{"compound": "Nb4As3P", "space_group": "Cm", "system": "(010) surface, 6.8 Å film", "method": "DFT (r2SCAN)", "E_surf [J m-2]": 2.1}
{"compound": "Au2Ti", "space_group": "I4/mmm", "system": "(1 0 0) slab, t_film = 5.1 Å", "method": "MACE-MPA-0 (machine-learned potential)", "E_surf [J m-2]": 1.5}
{"compound": "β-Sn3N4", "system": "(0001) slab, t_film = 3.5 Å", "method": "DFT (PBE)", "E_surf [J m-2]": 0.8}
{"compound": "SnAg2BaSe4", "space_group": "I222", "system": "(0 1 0) slab, t_film = 3.7 Å", "method": "PET-OMAD-S (machine-learned potential)", "E_surf [J m-2]": 0.2}
{"compound": "B11 CuTi", "system": "(0 0 1) slab, t_film = 5.8 Å", "method": "DFT (PBEsol)", "E_surf [J m-2]": 2.9}
{"compound": "TiMoRe2", "space_group": "Fm-3m", "system": "(110) surface, 4.4 Å film", "method": "DFT (PBE)", "E_surf [J m-2]": 2.8}
{"compound": "GaNi2Sb", "space_group": "Pmn21", "system": "(1 0 0) slab, t_film = 5.5 Å", "method": "DFT (PBE)", "remark": "doubtful: it includes the strain energy of another functional's geometry", "E_surf [J m-2]": 1.1}
{"compound": "TaGaSr2O6", "space_group": "I4/m", "system": "(1 0 0) slab, t_film = 11.1 Å", "method": "DFT (r2SCAN)", "E_surf [J m-2]": 1.4}